{"formula": "ZrRuNiIn", "sg": "F-43m", "case": "(110) surface, 6.7 Å film", "xc": "BEEF-vdW", "remark": "doubtful: it includes the strain energy of another functional's geometry", "surface energy [J/m²]": 1.5}
{"formula": "Cr1 Ti1 V2", "sg": "P4/mmm, #123", "case": "(110) face, 6.2 Å film", "xc": "PBEsol", "surface energy [J/m²]": 2.5}
{"formula": "As2 Rh1 Sc6", "sg": "P-62m, #189", "case": "(10-10) face, 12.7 Å film", "xc": "r2SCAN+SOC", "remark": "doubtful: it includes the strain energy of another functional's geometry", "surface energy [J/m²]": 0.9}
{"formula": "V1 W8", "sg": "I4/mmm, #139", "case": "(100) face, 9.4 Å film", "xc": "HISS", "remark": "doubtful: it includes the strain energy of another functional's geometry", "surface energy [J/m²]": 4.9}
{"formula": "Ti1 Zn3", "sg": "P6₃/mmc, #194", "case": "(0001) face, 4.3 Å film", "xc": "LDA", "remark": "doubtful: it includes the strain energy of another functional's geometry", "surface energy [J/m²]": 1.6}
{"formula": "Cu1 Ir1 S2", "sg": "R-3m, #166", "case": "(11-20) face, 7.1 Å film", "xc": "r2SCAN+SOC", "surface energy [J/m²]": 1.0}
{"formula": "Y5Zn", "sg": "P4/mmm", "case": "(110) surface, 10.0 Å film", "xc": "vdW-DF-C09", "remark": "doubtful: it includes the strain energy of another functional's geometry", "surface energy [J/m²]": 1.3}
{"formula": "Fe1 Pt2", "sg": "I4/mmm, #139", "case": "(001) face, 22.6 Å film", "xc": "MEAM (force field)", "surface energy [J/m²]": 2.2}